Simulation summary

DFT-r2SCAN predicts that V2SnC MAX phase has a Wulff shape elongation of 1.07, a particle flatness (Wulff model) of 1, an area-averaged γ of the equilibrium crystal shape (ECS) of 1.606 J/m2, a nanoparticle formation energy (size 5 nm) of -0.213 eV per atom and an equilibrium crystal shape (ECS) sphericity Ψ of 0.95. DFT-r2SCAN predicts that V3AlC2 (P63/mmc) has a Wulff shape elongation of 1.17, a particle flatness (Wulff model) of 1, a Wulff area ratio A_{hkl}/A_total for the dominant form of 41 %, an area-averaged γ of the equilibrium crystal shape (ECS) of 2.387 J/m2, a nanoparticle formation energy (size 5 nm) of -0.399 eV per atom and an equilibrium crystal shape (ECS) sphericity Ψ of 0.92. r²SCAN+rVV10 gives trigonal Na1 Nb6 Se8 (P-3) a Wulff shape elongation of 1.28, a particle flatness (Wulff model) of 1, a Wulff area ratio A_{hkl}/A_total for the dominant form of 46 %, an area-averaged γ of the equilibrium crystal shape (ECS) of 0.98 J/m2, a nanoparticle formation energy (size 5 nm) of -0.894 eV per atom and an equilibrium crystal shape (ECS) sphericity Ψ of 0.94. r²SCAN+rVV10 gives trigonal Al1 Ge1 Se3 (P-31m) a Wulff shape elongation of 1, a particle flatness (Wulff model) of 3.45, a Wulff area ratio A_{hkl}/A_total for the dominant form of 58 %, an area-averaged γ of the equilibrium crystal shape (ECS) of 0.27 J/m2, a nanoparticle formation energy (size 5 nm) of -0.557 eV per atom and an equilibrium crystal shape (ECS) sphericity Ψ of 0.73.